Simulation summary

compound & case & method & remark & core-level N 1s binding-energy shift (relative to N bonded to H, C and N in gaseous benzotriazole) [eV] & initial-state part of the N 1s shift (relative to N bonded to H, C and N in gaseous benzotriazole) [eV] & final-state (screening) part of the N 1s shift (relative to N bonded to H, C and N in gaseous benzotriazole) [eV] \\
\hline
amorphous SiO2 surface at a coverage of 4.1 OH per nm² & N atom (in a molecule with no bond to the surface; bonded to H, N and C) of intact adsorbed benzotriazole, coverage 0.69 per nm² & r²SCAN ΔSCF on r²SCAN+rVV10 geometries & not checked against measurements; one small patch, and a learned potential made the glass; the surface is metastable, as it has a lower form & 0.08 & 0.89 & -0.81 \\